First-principles data

| Compound | Symmetry | Case | Theory | Remark | Calculated photodiode band gap [eV] |
|---|---|---|---|---|---|
| tetragonal MgIn₂Te₄ | I4̄ | wavelength: 430, thickness: 400, diameter: 20, bias: 0.8, gap: HSE06, bands: semilocal | HSE06, with r2SCAN's spin-orbit correction | - | 1.75 |
| CdGa₂O₄ spinel | - | wavelength: 266, thickness: 1200, diameter: 40, bias: 3, gap: HSE06, bands: semilocal | HSE06, with r2SCAN's spin-orbit correction | - | 3.40 |
| Cd4SnGe2SiAs8 | P-4 | wavelength: 850, thickness: 800, diameter: 10, bias: 2.8, gap: HSE06, bands: hse06 | HSE06, with r2SCAN's spin-orbit correction | - | 0.62 |
| orthorhombic CdGaSbS | Pmn2₁ | wavelength: 530, thickness: 600, diameter: 10, bias: 0.5, gap: HSE06, bands: semilocal, shift: 0.37 | HSE06, with r2SCAN's spin-orbit correction and a shift set by hand | with an input set by hand | 1.32 |
| monoclinic Sb₄Se₃S₃ | P2₁/m | - | HSE06, with r2SCAN's spin-orbit correction | - | 1.48 |
| tetragonal Bi₂HfO₄F₂ | I4/mmm | wavelength: 248, thickness: 2000, diameter: 80, bias: 5, gap: HSE06, bands: semilocal | HSE06, with r2SCAN's spin-orbit correction | - | 3.76 |
| monoclinic Al₃₂O₄₇ | C2 | wavelength: 193, thickness: 2000, diameter: 50, bias: 3, gap: HSE06, bands: semilocal | HSE06, without spin-orbit coupling | - | 4.84 |